First-principles data

[r2SCAN-D4//ωB97X-D3(BJ)] gas-phase dissociation norbornadiene → C7H7 (SMILES C1=CC2C=C[C]1C2) + H, parent molecule: bicyclo[2.2.1]hepta-2,5-diene (remark: not checked against measurements): dissociation energy at 0 K = 4.41 eV
[r2SCAN-D4//ωB97X-D3(BJ)] the gas-phase dissociative electron attachment e⁻ + AlCl2Br → AlClBr⁻ + Cl (remark: not checked against measurements): Eth (thermochemical, 0 K) = 2.66 eV
[harmonic transition-state theory on optB88-vdW//rev-vdW-DF2] decomposition of surface-bound IrCl3 to surface-bound IrCl2 and chlorine adatom on Ir(111) (remark: the same calculation in rev-vdW-DF2 missed its lab check on barriers; it probably has a faster way to split): log10(kf/s⁻¹) at 200 °C = 9.0, log10(kf/s⁻¹) at 300 °C = 9.7, log10(kf/s⁻¹) at 400 °C = 10.2, log10 of the reactive sticking coefficient at 300 °C = 0.0
[HSE06 ΔSCF on r2SCAN geometries] amorphous In-Ga-Zn oxide (In:Ga:Zn = 2:1:2), Zn atom (neighbours O at 1.93, 2.03, 2.05 and 2.14 Å; H at 1.79 Å; nearest metal Zn at 2.88 Å; 1.79 Å from the defect) at interstitial H (charge -1; as H on metal; nearest metals Zn at 1.8 Å, In at 1.8 Å, Zn at 3.0 Å, Ga at 3.0 Å and In at 3.0 Å) (remark: not checked against measurements; a learned potential made the glass; usually not the lowest form at this charge; includes a lasting rearrangement of the glass; without the cell's charged background, about 0.2 eV higher per unit of positive charge): EB(Zn 2p) − ⟨EB(Zn 2p, defect-free film)⟩ = -0.08 eV
[ωB97M-V//r2SCAN+rVV10] α-AlF3(11-20) slab, reaction Al* + 3 F* + pyridine(g) → Al vacancy + AlF3(py)(g) (py = pyridine) at a top Al atom (originally bonded to 5 F), 1.39 nm² cell (remark: not checked against measurements): overall reaction energy per atom removed = 2.13 eV
[r2SCAN+rVV10] a 3-atom Co cluster on graphene, lowest form found, unreacted with the surface (remark: this method missed its lab check; the reference is hcp Co, though this method puts fcc lower): formation energy per atom relative to the bulk metal = 2.84 eV
[LC-ωPBE-D3(BJ)/SMD//B3LYP-D4] solution-phase reaction SiH2F(GeH3) + H2O → SiH2F(OH) + GeH4 (solvent: water), undissociated molecules at 1 mol/L in pure water, no explicit solvent (remark: checked against only a few measurements): free energy of reaction ΔGr (T = 25 °C) = -95.5 kJ mol⁻¹
[rev-vdW-DF2] Ta(NH3)I4* isomerization to Ta(NH2)(HI)I3* on ε-TaN(10-11) (N termination) (remark: this method missed its lab check; only an estimate, as no saddle converged): transition-state energy relative to the adsorbed reactant = 1.98 eV
[HSE06 on r2SCAN+rVV10 geometries] monoclinic (P21/c) HfO2 with Si on 6.25% of the cation sites, the dopants successively filling adjacent cation planes perpendicular to the polar phase's b axis, stress-free, Hf30Si2O64 cell (remark: not checked against measurements): ΔE relative to the polar Pca2_1 phase = -64.0 meV per formula unit
[transition-state theory on r2SCAN+rVV10] otherwise H-terminated Si(001)-(2×1), reaction SiCl3* + H* → SiCl2* + HCl(g) (elimination from an adsorbed fragment; the group's Cl leaves with the other site's H) at neighbouring atoms of two dimers in one row (Si-SiCl3 and Si-H), 2.36 nm² cell (remark: not checked against measurements; a lower path may exist; the products lie above the transition state): log10 of the rate constant in s⁻¹ at 400 °C = -9.7, log10 of the rate constant in s⁻¹ at 600 °C = -4.1, log10 of the rate constant in s⁻¹ at 800 °C = -0.7, log10 of the rate constant in s⁻¹ at 1000 °C = 1.7
[PBE0-D3(BJ)//ωB97X-D3(BJ)] gaseous SeH(NMe2), name: (dimethylamido)hydridoselenium (remark: not checked against measurements): IP_vert = 8.84 eV, adiabatic ionisation potential (AIP) = 7.56 eV, AEA (anion consists of loosely bound fragments) = 0.55 eV, vertical electron detachment energy of the weakly bound anionic fragment complex = 2.50 eV
[LAK + Boltzmann transport] thin melt-quenched SiOCH liner on MnP-type NiSi(010), layer of 50 atoms per nm², mean of 2 samples, 114 Å² surface cell (remark: the same calculation in r2SCAN missed its lab check on pure metals; a learned potential made the layer): surface diffuseness 1 − p (0 = fully specular) = 0.846, resistivity size-effect coefficient per surface, Δρ × t, thick-film limit, average over current directions = 18.40 μΩ cm nm, thickness-normalized surface resistivity contribution, Δρ·t per surface, thick film, [100] current direction = 14.35 μΩ cm nm, thickness-normalized surface resistivity contribution, Δρ·t per surface, thick film, [001] current direction = 22.46 μΩ cm nm
[transition-state theory on ωB97M-V//r2SCAN+rVV10] amorphous HfO2 with 6.7 OH per nm², reaction O-H* + Hf(OtBu)4 → O-Hf(OtBu)3* + tBuOH (Hf(OtBu)4 = tetrakis(tert-butoxo)hafnium) at a full inhibitor layer of bis(dimethylamino)dimethylsilane (bound by SiMe2(NMe2)2 + H* → SiC4H12N* + C2H7N; 1.7 per nm²), 1.19 nm² cell, gas at 10 Pa (remark: not checked against measurements; a higher saddle may lie on the way; a surface atom is drawn up, over an unknown barrier; an unconfirmed saddle; crowded by its periodic images; one patch of a glass that a learned potential made; with estimated vibrations): log10 of the net rate per site in s⁻¹ at 150 °C, ignoring competing reactions = -10.2, log10 of the net rate per site in s⁻¹ at 250 °C, ignoring competing reactions = -9.1, log10 of the net rate per site in s⁻¹ at 350 °C, ignoring competing reactions = -8.3
[ωB97X-D3(BJ)] precursor complex for gas-phase conversion of MoOCl4 and SiF(OSiH3)3 into MoOCl3F and SiCl(OSiH3)3, singlet; second reactant: a molecular model of a fluoride; surface modeled: silica: molybdenum–chlorine distance for the bond that the reaction cleaves = 2.30 Å, Mo-Cl Mayer bond order (bond broken by the reaction) = 1.02, silicon–fluorine distance for the bond that the reaction cleaves = 1.62 Å, Si-F Mayer bond order (bond broken by the reaction) = 0.96, distance between the Mo and F atoms that become bonded in the reaction = 2.55 Å, Mayer bond index of the Mo-F bond that the reaction creates = 0.12
[RPBE//PBE0-D3(BJ)] gas-phase reaction Al(acac)Cl2 → Al(CH3C(O)CHC(CH2)O)Cl + HCl, acac: acetylacetonate (remark: not checked against measurements): enthalpy of reaction at 298 K = 269.9 kJ mol⁻¹
[rev-vdW-DF2] one Li atom on free-standing monolayer 1H-TaS2 with one Ta vacancy, where it lands: net atomic charge of Li from Bader analysis = 0.88 e, Hirshfeld magnetic moment of Li = 0.00 μB, total spin moment M_tot = 0 μB, minimum Li–S separation = 2.29 Å
[HISS] interstitially incorporated H2 molecule in amorphous gallium-zinc oxide (Ga:Zn molar ratio of 2:1), mean over sites beside voids (remark: a learned potential made the glass; not checked against measurements): lowest single-hop migration barrier of H2 in charge state 0 = 0.78 eV, lowest single-hop barrier for H2 dissociation into a metal-bound H and a hydroxyl in charge state 0 = 0.94 eV
[r²SCAN] amorphous mixed oxide of indium, gallium and zinc in the atomic proportions 5:1:3, O atom (neighbours Zn at 1.93 Å (which has 3 O), In at 2.07 Å (4 O), In at 2.10 Å (6 O); 2.83 Å from the defect) at an O vacancy holding one H (charge -1; as H on metal; the missing O was bonded to 3 In and 1 Zn; nearest metals In at 1.9 Å, Zn at 2.3 Å, In at 2.3 Å, In at 2.5 Å and In at 3.7 Å) (remark: not checked against measurements; a learned potential made the glass; it may ionize in a larger cell; metals trap two of the electrons, and in HSE06 such forms are almost never as stable as charge +1; without the cell's charged background, about 0.2 eV higher per unit of positive charge; with the core hole its sign may differ): O 1s BE shift (initial state only) vs. mean O BE of the defect-free film = -0.61 eV, ΔEB(O 1s, initial state) with respect to the same site in the defect-free cell = -0.50 eV
[PBE0-D3(BJ)] gas-phase reaction Ta(SiH3)F4 → TaF4 + SiH3 (remark: not checked against measurements): bond dissociation enthalpy (BDE) at 298 K = 219.4 kJ mol⁻¹, ΔS_rxn at 298 K and 1 bar = 161 J/(mol K)
[HSE06] sinoite (disilicon dinitride oxide), defect pair of a N vacancy and interstitial H, charge +1, spin 1/2, about C1 symmetry, nucleus: Si with 1 O at 1.66 Å and 3 N at 1.71 to 1.72 Å, 3.1 Å from the atom with the most spin (remark: this charge is never the stable one; the isotropic part lacks core polarization): ²⁹Si Fermi contact term = -15.3 MHz, axial spin-dipolar term b of the ²⁹Si A-tensor (A∥ = a_iso + 2b) = -1.46 MHz
[transition-state theory on ωB97M-V//r2SCAN+rVV10] amorphous TiO2 with 4.1 OH per nm², H2 adsorbed on a full inhibitor layer of ethanol (bound by EtOH + OH* → C2H5O* + H2O; 4.1 per nm²), 1.46 nm² cell, gas at 10 Pa (remark: r2SCAN+rVV10 missed its lab check on layers' densities and losses; one patch of a glass that a learned potential made): base-10 logarithm of the equilibrium fractional coverage of the intact adsorbate at 250 °C, without reactions = -7.3
[HSE06-D3(BJ)//r2SCAN+rVV10] amorphous Al2O3 with 7.2 OH/nm², reaction MoCl5 → MoCl4* + Cl* at a full inhibitor layer of trichloro(propyl)silane (bound by Si(nPr)Cl3 + H* → SiC3H7Cl2* + HCl; 2.7 per nm²), 1.11 nm² cell (remark: not checked against measurements; from a constrained structure, not a true saddle; one patch of a glass that a learned potential made; the slab has a lower form): transition-state energy referenced to the reactants at infinite separation = 0.65 eV, activation barrier from the adsorbed state = 1.69 eV, TS energy on the inhibited surface relative to that on the uninhibited surface, each at its best site = 2.61 eV
[HISS] near-interfacial H_i defect in the Al2O3-on-4H-SiC(0001) structure, 4.8 Å into the 4H-SiC from interface 2, the C face, (000-1), of 4H-SiC against Al2O3, bonded to 1 C + 1 Si at charge +1, bonded to 3 Si at charge -1 (remark: one site in one model; a metastable level in HSE06; the same calculation in HSE06 missed its lab check): thermodynamic charge-state transition energy (+1/0) measured from the valence band top of 4H-SiC = 2.77 eV, thermodynamic charge-state transition energy (0/-1) measured from the valence band top of 4H-SiC = 1.48 eV
[optB88-vdW on rev-vdW-DF2 geometries] clean W(110), ordered monolayer of the alcohol C4H10O (R-OH → RO* + ½ H2, R = butyl), 4.72 molecules per nm², 1 per cell (remark: not checked against measurements; noisy by about 0.05 eV): φ (uncoated substrate) = 5.07 eV
[r2SCAN+rVV10//rev-vdW-DF2] N2 on Si-precovered (16.1 nm⁻²), Si-terminated CoSi2(111), 1.12 nm² cell (remark: the same calculation in rev-vdW-DF2 missed its lab check on clean surfaces): adsorption energy (negative values indicate binding) = -0.09 eV, ΔΔE_ads vs. clean surface (positive = weaker binding) = 0.01 eV
[ωB97X-D3(BJ)] gaseous W(CO)5(PH3)⁻, doublet, anion of: pentacarbonyl(phosphine)tungsten (remark: the ion is at best metastable): highest Hirshfeld spin density on any one CO ligand = 0.21, Hirshfeld fragment spin of the phosphane ligand = 0.20
[r2SCAN+rVV10] wurtzite-type GaN with scandium substituted on 50% of the cation sites, (0001) film at -1% biaxial strain, one quasi-random Ga24Sc24N48 cell, uniform polarization reversal through the layered hexagonal structure (remark: this method missed its lab check; real films switch at far lower fields): intrinsic Ec from the steepest slope of the path (forward) = 18.9 MV/cm, intrinsic coercive field from max. dE/dP along the path, backward switching = 18.7 MV/cm
[B2GP-PLYP-D3(BJ)//ωB97X-D3(BJ)] gaseous Mo(NtBu)2Br2, name: dibromobis(tert-butylimido)molybdenum (remark: not checked against measurements): vertical electron affinity = 0.73 eV, EA_adiab = 1.40 eV, vertical detachment energy (VDE) of the anion = 1.79 eV
[RPBE + defect scattering theory] Al2Ca (Fd-3m), Ca-on-Al antisite defect (remark: not checked against measurements): residual resistivity increase per at.% of defects, dilute limit = 15.6 μΩ cm per at.%
[scalar-relativistic r2SCAN] single gas-phase pair of neutral Zn and Br atoms, lowest electronic state found, spin-unrestricted: mean-square total spin ⟨S²⟩ at a distance of 0.6 Å = 0.75, mean-square total spin ⟨S²⟩ at a distance of 0.7 Å = 0.76, mean-square total spin ⟨S²⟩ at a distance of 0.8 Å = 0.75, mean-square total spin ⟨S²⟩ at a distance of 0.9 Å = 0.75, mean-square total spin ⟨S²⟩ at a distance of 1 Å = 0.75, mean-square total spin ⟨S²⟩ at a distance of 1.1 Å = 0.75
[RPBE] a C dangling bond (backed by three C, a C on a Si site of the top layer) near the interface of SiO2 on the polar faces of 4H-SiC (model 4), 0.9 Å into the 4H-SiC from interface 1, the Si face, (0001), of 4H-SiC against SiO2, total charge 0, reaction: C• + H2O → C-OH + H (remark: one path at one site in one model; not checked against measurements): ΔEIS vs. DB⁰ + H2O(g) = 0.69 eV, apparent reaction barrier measured from the isolated neutral dangling bond and gaseous H2O = 2.94 eV, EFS relative to neutral DB + H2O(g) = 2.33 eV
[r2SCAN+rVV10//rev-vdW-DF2] decomposition of surface-bound CH3CH to surface-bound CH2CH and hydrogen adatom on Rh(211) (remark: not checked against measurements; the slab's lower magnetic state isn't used): energy of reaction with all species adsorbed separately = -0.31 eV